Task: estimate the rev-vdW-DF2 result for solid Pb(C6H12NS2)2 (C6H12NS2 has SMILES CCN(C(=S)[S-])C(C)C) (molecular crystal, space group C2/c, 2 formula units per primitive cell) (remark: this method missed its lab check on differences between like compounds).
Answer: ZPE(gas) − ZPE(crystal) -1.3 kJ mol⁻¹